WSi2 (space group I4/mmm), free-standing 2.97 nm thick (101) film, 30 atomic layers, both faces Si-terminated and cut 0.99 Å above the next W layer, 300 K, current along [010] | r²SCAN (remark: not checked against measurements) | width-normalised Sharvin conductance GSh/W 10.3 G₀/nm | ballistic conductance normalised to cross-sectional area 0.269 ×10¹⁵ S/m² | specific ballistic conductance (G/A) divided by its bulk value 2.09 | conductivity relative to bulk at the same constant relaxation time 1.30
Os (space group P63/mmc), unsupported (0001) film with a thickness of 3.02 nm, made, conduction along [11-20] at 300 K, 14 atomic planes thick | PBEsol on rescaled r²SCAN geometries (remark: not checked against measurements) | width-normalised Sharvin conductance GSh/W 48.5 G₀/nm | ballistic conductance normalised to cross-sectional area 1.25 ×10¹⁵ S/m² | specific ballistic conductance (G/A) divided by its bulk value 1.05 | conductivity relative to bulk at the same constant relaxation time 0.986
CoSi2 (space group Fm-3m), unsupported (111) film with a thickness of 1.23 nm, made, conduction along [1-21] at 300 K, slab of 12 atomic layers cleaved to leave Si 0.77 Å above the underlying Co plane on each face, ordered array of 8.2 H adatoms per nm² on the upper face | r²SCAN (remark: not checked against measurements) | width-normalised Sharvin conductance GSh/W 11.3 G₀/nm | ballistic conductance normalised to cross-sectional area 0.714 ×10¹⁵ S/m² | specific ballistic conductance (G/A) divided by its bulk value 0.879 | conductivity relative to bulk at the same constant relaxation time 0.685 | fraction of the adsorbate-free film's ballistic conductance along the same lattice direction 0.839
TiSi2 (space group Fddd), free-standing 0.64 nm thick (001) film, with a the shortest axis and c the longest, 3 atomic layers, with 5.1 Cl atoms/nm² adsorbed in an ordered layer on the top face, 300 K, current along [1-10] | r²SCAN (remark: not checked against measurements) | ballistic Landauer conductance per unit width at μ − EF = -0.2 eV 3.26 G₀/nm | ballistic Landauer conductance per unit width at μ − EF = -0.1 eV 4.13 G₀/nm | ballistic Landauer conductance per unit width at μ − EF = +0.1 eV 5.07 G₀/nm | ballistic Landauer conductance per unit width at μ − EF = +0.2 eV 5.05 G₀/nm
Ta (space group Im-3m), unsupported (110) film with a thickness of 2.34 nm, made, conduction along [1-1-1] at 300 K, 10 atomic planes thick | RPBE on rescaled r²SCAN geometries (remark: not checked against measurements) | width-normalised Sharvin conductance GSh/W 41.9 G₀/nm | ballistic conductance normalised to cross-sectional area 1.37 ×10¹⁵ S/m² | specific ballistic conductance (G/A) divided by its bulk value 0.813 | conductivity relative to bulk at the same constant relaxation time 0.655
NbAs (space group I41md), unsupported (001) film with a thickness of 1.18 nm, made, asymmetric slab of 8 atomic layers, ordered F adlayer (8.3 atoms/nm²) on the Nb-terminated top surface, 300 K, transport along the lower-conductivity in-plane <100> direction | RPBE on rescaled r²SCAN geometries (remark: not checked against measurements) | ballistic Landauer conductance per unit width at μ − EF = -0.2 eV 4.68 G₀/nm | ballistic Landauer conductance per unit width at μ − EF = -0.1 eV 3.79 G₀/nm | ballistic Landauer conductance per unit width at μ − EF = +0.1 eV 2.74 G₀/nm | ballistic Landauer conductance per unit width at μ − EF = +0.2 eV 1.67 G₀/nm
RuSi (space group Pm-3m), unsupported (100) film with a thickness of 1.9 nm, made, 13 atomic planes, both outermost planes Si, [011] transport at 300 K | r²SCAN (remark: not checked against measurements) | width-normalised Sharvin conductance GSh/W 15.1 G₀/nm | ballistic conductance normalised to cross-sectional area 0.617 ×10¹⁵ S/m² | specific ballistic conductance (G/A) divided by its bulk value 1.43 | conductivity relative to bulk at the same constant relaxation time 0.766
MoP (space group P-6m2), free-standing 1.12 nm thick (10-10) film, 8 atomic layers, unlike faces with the top one P-terminated, with 9.7 N atoms/nm² adsorbed in an ordered layer on the top face, 300 K, current along [0001] | PBEsol + non-self-consistent spin-orbit coupling on rescaled r²SCAN geometries (remark: not checked against measurements) | ballistic Landauer conductance per unit width at μ − EF = -0.2 eV 10.5 G₀/nm | ballistic Landauer conductance per unit width at μ − EF = -0.1 eV 10.5 G₀/nm | ballistic Landauer conductance per unit width at μ − EF = +0.1 eV 9.38 G₀/nm | ballistic Landauer conductance per unit width at μ − EF = +0.2 eV 8.95 G₀/nm
Co (space group P63/mmc), free-standing 0.4 nm thick (0001) film, 2 atomic layers, 300 K, current along [11-20] | GGA-PBEsol (remark: not checked against measurements) | width-normalised Sharvin conductance GSh/W 6.62 G₀/nm | ballistic conductance normalised to cross-sectional area 1.29 ×10¹⁵ S/m² | specific ballistic conductance (G/A) divided by its bulk value 1.16 | conductivity relative to bulk at the same constant relaxation time 1.31 | majority-spin fraction of the ballistic conductance 45 %
NiSi (space group Pnma), unsupported (100) film with a thickness of 0.77 nm, made, 12-atomic-layer slab, both surfaces Si-terminated, unrelaxed spacing of 0.87 Å to the subsurface Ni layer, T = 300 K, transport along [001] | r²SCAN (remark: not checked against measurements) | width-normalised Sharvin conductance GSh/W 3.96 G₀/nm | ballistic conductance normalised to cross-sectional area 0.400 ×10¹⁵ S/m² | specific ballistic conductance (G/A) divided by its bulk value 0.796 | conductivity relative to bulk at the same constant relaxation time 0.313
Mo2N (space group I41/amd), unsupported (101) film with a thickness of 0.75 nm, made, atomic layers: 12, termination: Mo on Mo/N (both surfaces), as-cut outer layer spacing: 0.94 Å, temperature: 300 K, current direction: [010] | PBEsol + non-self-consistent spin-orbit coupling on rescaled r²SCAN geometries (remark: not checked against measurements) | ballistic Landauer conductance per unit width at μ − EF = -0.2 eV 5.32 G₀/nm | ballistic Landauer conductance per unit width at μ − EF = -0.1 eV 5.03 G₀/nm | ballistic Landauer conductance per unit width at μ − EF = +0.1 eV 4.00 G₀/nm | ballistic Landauer conductance per unit width at μ − EF = +0.2 eV 3.63 G₀/nm
TiN (space group Fm-3m), unsupported (111) film with a thickness of 1.1 nm, made, 9 atomic planes, both outermost planes Ti, [10-1] transport at 300 K | PBEsol on rescaled r²SCAN geometries (remark: not checked against measurements) | width-normalised Sharvin conductance GSh/W 10.3 G₀/nm | ballistic conductance normalised to cross-sectional area 0.727 ×10¹⁵ S/m² | specific ballistic conductance (G/A) divided by its bulk value 0.574 | conductivity relative to bulk at the same constant relaxation time 0.208 | majority-spin fraction of the ballistic conductance 45 %
Pt (space group Fm-3m), free-standing 0.69 nm thick (110) film, 5 atomic layers, 300 K, current along [001] | PBEsol + non-self-consistent spin-orbit coupling (remark: not checked against measurements) | width-normalised Sharvin conductance GSh/W 9.86 G₀/nm | ballistic conductance normalised to cross-sectional area 1.10 ×10¹⁵ S/m² | specific ballistic conductance (G/A) divided by its bulk value 0.627 | conductivity relative to bulk at the same constant relaxation time 0.351
NiSi2 (space group Fm-3m), unsupported (111) film with a thickness of 2.18 nm, made, 21-atomic-layer slab, both surfaces Si-terminated, unrelaxed spacing of 0.78 Å to the subsurface Ni layer, T = 300 K, transport along [10-1] | r²SCAN (remark: not checked against measurements) | width-normalised Sharvin conductance GSh/W 13.4 G₀/nm | ballistic conductance normalised to cross-sectional area 0.478 ×10¹⁵ S/m² | specific ballistic conductance (G/A) divided by its bulk value 0.867 | conductivity relative to bulk at the same constant relaxation time 0.710
Ru (space group P63/mmc), unsupported (10-10) film with a thickness of 0.7 nm, made, atomic layers: 6, termination: Ru on both faces, cut 0.78 Å above the adjacent layer, top-face adsorbate: ordered H, 8.7 at./nm², temperature: 300 K, transport direction: [0001] | RPBE on rescaled r²SCAN geometries (remark: not checked against measurements; functionals differ widely on its moments) | ballistic Landauer conductance per unit width at μ − EF = -0.2 eV 10.4 G₀/nm | ballistic Landauer conductance per unit width at μ − EF = -0.1 eV 10.1 G₀/nm | ballistic Landauer conductance per unit width at μ − EF = +0.1 eV 9.50 G₀/nm | ballistic Landauer conductance per unit width at μ − EF = +0.2 eV 10.8 G₀/nm
NiAl (space group Pm-3m), free-standing 1.42 nm thick (110) film, 7 atomic layers, 300 K, current along [1-10] | RPBE on rescaled r²SCAN geometries (remark: not checked against measurements) | ballistic Landauer conductance per unit width at μ − EF = -0.2 eV 15.8 G₀/nm | ballistic Landauer conductance per unit width at μ − EF = -0.1 eV 16.6 G₀/nm | ballistic Landauer conductance per unit width at μ − EF = +0.1 eV 18.0 G₀/nm | ballistic Landauer conductance per unit width at μ − EF = +0.2 eV 17.7 G₀/nm